First-principles data

| crystal | space group | method | remark | result |
|---|---|---|---|---|
| C2H12Br4HgN2O | #11 | r2SCAN+rVV10 | - | electron mass (along b) 0.60 m_e; electron mass (at 4° from the normal to the bc plane) 0.69 m_e; electron mass (at 4° from c) 1.0 m_e |
| Ag2 Sn2 Sr3 | #57 | DFT-r2SCAN | - | nearest neighbours (Ag–Sn) 2.84 Å; nearest neighbours (Sr–Ag) 3.25 Å; nearest neighbours (Sr–Sn) 3.34 Å |
| Bi4 Pd15 V1 | #123 | DFT-r2SCAN | - | sizes of spin moments (with spin-orbit coupling, V) 1.89 μB; net spin moment (with spin-orbit coupling) 2.17 μB per formula unit |
| Au2 La3 Zn1 | #65 | DFT-r2SCAN | - | unscreened plasma energy of free electrons 4.41 eV; least unscreened plasma energy over polarisations 4.13 eV; lowest plasmon 11.78 eV; plasmonic quality −ε1/ε2 at 633 nm 0.31; sunlight absorbed by an opaque piece 37 %; daylight through a 10 nm film 28 % |
| K2 N6 Ni1 O12 Pb1 | #202 | r2SCAN+U | - | nearest neighbours (N–O) 1.24 Å; nearest neighbours (Ni–N) 2.08 Å; nearest neighbours (Pb–O) 2.77 Å; nearest neighbours (K–O) 3.08 Å |
| Al3 Hf2 Ti1 | #194 | DFT-r2SCAN | - | states at Fermi level with spin-orbit coupling 0.66 per eV per atom; cohesive energy with spin-orbit coupling 5.00 eV/atom |
| Ag1 Cd1 Cs1 Te2 | #119 | r2SCAN+rVV10 | - | formation energy -0.72 eV/atom |
| Ga2 Mg3 Pt3 | #193 | DFT-r2SCAN | - | states at the Fermi level per eV per atom of its element (Pt 5d) 0.18; states at the Fermi level per eV per atom of its element (Ga 4s) 0.073; states at the Fermi level per eV per atom of its element (Ga 4p) 0.31 |
| Al3 Cu2 Sr4 | #12 | DFT-r2SCAN | - | states at the Fermi level 0.57 per eV per atom |
| YAu2Ge | Cmcm | DFT-r2SCAN | - | absorption of a small sphere in water (400 to 700 nm) 12 μm²/μm³; absorption of a small sphere in water (700 to 1350 nm) 5.4 μm²/μm³ |
| C12H20N14Ni | #2 | r2SCAN+rVV10 | - | energy above hull 217 meV/atom; cohesive energy 4.51 eV/atom; density 1.78 g/cm³ |
| O9 Sr3 W2 | #15 | DFT-r2SCAN | - | electrons per atom (filled shells, W 5d) 3.1; band centre from the valence band top (filled shells, W 5d) -4.15 eV; electrons per atom (filled shells, O 2p) 5.0; band centre from the valence band top (filled shells, O 2p) -2.19 eV |
| Mg2 Se6 Tl2 U1 | #12 | r2SCAN+rVV10 | - | volume 27.7 Å³/atom |
| C8H6N4 | #2 | r2SCAN+rVV10 | - | volume 9.9 Å³/atom |
| Cu4 Y1 Zn8 | #139 | DFT-r2SCAN | metallic, and in good metals electrons carry most of the heat | bulk over shear modulus 2.72; longitudinal sound speed 4.60 km/s; transverse sound speed 2.29 km/s; mean sound speed 2.57 km/s; Debye temperature 316 K; minimum lattice thermal conductivity 0.87 W/(m K) |
| Nb1 O8 Te2 Y1 | #64 | DFT-r2SCAN | - | electron mass (along a) 1.7 m_e; electron mass (along b) 15 m_e |
| Rb1 S2 Tm1 | #166 | r2SCAN+rVV10 | - | mean Bader charge (Rb) 0.80 e; mean Bader charge (Tm) 1.99 e; mean Bader charge (S) -1.39 e |
| Sn1 Zn3 | #2 | DFT-r2SCAN | - | width of hyperbolic range 0.00 eV; mean interband ε2 from 800 to 2500 nm 76 |
| CaVTeO6 | P-31c | DFT-HSE06 | - | calculated band gap 2.89 eV |
| CsRb2K(TeO3)2 | P321 | DFT-HSE06 | - | calculated least direct gap 4.86 eV; calculated band gap with spin-orbit coupling 4.65 eV; calculated least direct gap with spin-orbit coupling 4.85 eV |
| Cu6 Mn1 Zn2 | #12 | DFT-r2SCAN | - | electrons per atom (filled shells, Mn 3d) 5.7; band centre from the Fermi level (filled shells, Mn 3d) -3.23 eV; electrons per atom (filled shells, Cu 3d) 9.8; band centre from the Fermi level (filled shells, Cu 3d) -3.24 eV; electrons per atom (filled shells, Zn 3d) 10; band centre from the Fermi level (filled shells, Zn 3d) -7.70 eV |
| Bi2 Cd1 Cs2 Mg1 | #115 | r2SCAN+rVV10 shifted to the HSE06 gap | - | refractive index at 589 nm (across c) 3.82; refractive index at 589 nm (along c) 3.59 |
| Ca1 In4 Ir1 | #63 | DFT-r2SCAN | - | reflectance (450 nm) 58 %; reflectance (550 nm) 61 %; reflectance (633 nm) 61 %; reflectance (650 nm) 62 % |
| CaFeV(P2O7)2 | P1 | DFT-HSE06 | - | calculated least direct gap 2.37 eV |